DFT results

Within HSE06, the vacancy–H complex (V_Ge–Hᵢ) in diamond-cubic Ge (at the measured lattice, charge 0, spin 1/2, about Cs symmetry, nucleus: H with 1 Ge at 1.54 Å, part of the defect, 2.75 Å from the atom with the most spin) (remark: probably depends on the cell's size; sensitive to the k-mesh; rough, as it's sensitive to the k-mesh) is found to have an isotropic component of the ¹H hyperfine tensor of -1.20 MHz and a ¹H anisotropic hyperfine constant b (A∥ = a + 2b) of 2.40 MHz.

Within DD-PBE0 on HSE06 geometries, the F–H complex (Fᵢ–Hᵢ) in cubic In₂O₃ (charge +1, spin 1/2, about C1 symmetry, nucleus: H with 1 O at 0.98 Å, part of the defect, 7.64 Å from the atom with the most spin) (remark: the defect's images may have set the spin's place) is found to have an isotropic component of the ¹H hyperfine tensor of -0.04 MHz, a ¹H anisotropic hyperfine constant b (A∥ = a + 2b) of 0.39 MHz and a net spin within the atom's Voronoi cell of 0.000 electrons.

The Al–H complex (Al_Hf–Hᵢ) in ordered Hf₀.₅Zr₀.₅O₂ (Pc, No. 7) (polar orthorhombic phase, Hf and Zr in alternate (001) planes, charge +1, spin 1/2, about C1 symmetry, nucleus: H with 1 O at 0.98 Å and 1 Zr at 2.45 Å, part of the defect, 3.08 Å from the atom with the most spin) was studied in r2SCAN on HSE06 geometries (remark: a lower, rearranged state exists), where its isotropic component of the ¹H hyperfine tensor equals 0.20 MHz, its ¹H anisotropic hyperfine constant b (A∥ = a + 2b) equals 4.78 MHz and its net spin within the atom's Voronoi cell equals 0.005 electrons.

Within PBEsol on HSE06 geometries, F on O's site next to interstitial H in α-quartz GeO2 (P3121) (charge +1, spin 1/2, about C1 symmetry, nucleus: H with 1 O at 0.99 Å, part of the defect, 2.47 Å from the atom with the most spin) (remark: this charge is never the stable one) is found to have an isotropic component of the ¹H hyperfine tensor of 10.1 MHz, a ¹H anisotropic hyperfine constant b (A∥ = a + 2b) of 4.04 MHz and a net spin within the atom's Voronoi cell of 0.011 electrons.